DFT results

Q: What does r2SCAN meta-GGA give for the yttrium copper zirconium sulfide YCuZrS4 [#74]?
A: The elastic tensor component C11 is 133 GPa, the elastic tensor component C12 is 43.6 GPa, the elastic tensor component C13 is 54.3 GPa, the elastic tensor component C22 is 114 GPa, the elastic tensor component C23 is 58.1 GPa and the elastic tensor component C33 is 114 GPa.

Task: estimate the r2SCAN+rVV10 result for the cesium plutonium oxide Cs4PuO5 [#79].
Answer: magnetization M 0.00 μ_B/atom

Task: estimate the r2SCAN+rVV10 result for Sn6Se5S [#12].
Answer: CIELAB lightness 83, CIELAB a* 0.00, CIELAB yellow-blue coordinate b* -4 and colour coordinate C* (CIELAB) 4

Q: What does r2SCAN meta-GGA give for the rubidium mercury fluoride Rb4Hg3F10 [#139]?
A: The per-atom electron population of the occupied Rb(4p) states is 6.0, the mean energy of the filled rubidium 4p states measured from the valence band edge is -9.09 eV, the per-atom electron population of the occupied Hg(5d) states is 9.9, the mean energy of the filled mercury 5d states measured from the valence band edge is -4.44 eV, the per-atom electron population of the occupied F(2p) states is 5.8 and the mean energy of the filled fluorine 2p states measured from the valence band edge is -2.81 eV.

Q: What does r2SCAN+rVV10 give for the potassium yttrium protactinium sulfide K3Y3PaS8 [#166]?
A: The me* is 0.90 mₑ.

Q: What does r2SCAN meta-GGA give for the Mg-Ta-Ru compound MgTa3Ru4 [#47]?
A: The minimum tantalum–ruthenium bond distance d_min is 2.64 angstrom and the minimum magnesium–ruthenium bond distance d_min is 2.72 angstrom.

Q: What does r2SCAN meta-GGA give for VWNiIr [Pmmm]?
A: The unscreened Drude ħω_p is 5.64 eV, the lowest bare plasma energy over all polarisations is 5.45 eV, the lowest-energy plasmon is 15.28 eV, the solar absorptance αs (opaque) is 35 %, the daylight transmittance of a 10 nm film is 11 % and the energy width ΔE of the hyperbolic window is 0.00 eV.

Q: What does r2SCAN+rVV10 give for KNa2AsBr6 [#146]?
A: The electron mass m* in the basal (ab) plane is 6.3 mₑ and the electron effective mass me* along the c direction is 3.6 mₑ.

Q: What does r2SCAN meta-GGA give for the titanium iridium silicide TiIrSi [#189]?
A: The real dielectric function ε1(633 nm) is 7.1 and the imaginary part of the relative permittivity at 633 nm is 24.

Q: What does r2SCAN meta-GGA give for Au3AsS3 [#161]?
A: The mh* (ab plane) is 1.4 mₑ and the effective hole mass along the crystallographic c axis is 1.4 mₑ.

Q: What does HSE06 hybrid DFT give for NaRuIrP2 [I-4m2]?
A: The calculated energy band gap is 0.00 eV.

Task: estimate the r2SCAN+rVV10 result for CsNpSeS [#164].
Answer: electron mass m* in the basal (ab) plane 0.27 mₑ and electron effective mass me* along the c direction 0.67 mₑ